* 2H-aluminum nitride, hafnium–nitrogen complex (Hf_Al–N_i), charge 0, atom: Al with 5 N at 1.90 to 1.93 Å, 1.9 Å from the defect: r²SCAN ΔSCF (remark: such values missed their lab check, which had only other elements) ΔEB(Al 2p) relative to the perfect crystal -0.18 eV, initial-state term of ΔEB(Al 2p) (defective minus perfect crystal) -0.14 eV, ΔEB(Al 2p) due to final-state effects (vs. the pristine host) -0.04 eV
* amorphous Al2O3 layer on beta-Ga2O3(-201), Al atom (bonded to 3 O at 1.75 to 1.77 Å and 1 H at 1.75 Å; bonded to the added H; 0.5 Å into the amorphous Al2O3 from the interface) at an O vacancy with added H (charge +1; 0.9 Å into the amorphous Al2O3 from the interface) in a stack: HSE06 ΔSCF (remark: atoms' shifts narrowly missed their lab check; one small model of the interface; the glass has partly ordered; the frozen core made Al's shifts 12% off in test molecules) Al 2p CLS vs. mean BE inside defect-free a-Al2O3 0.74 eV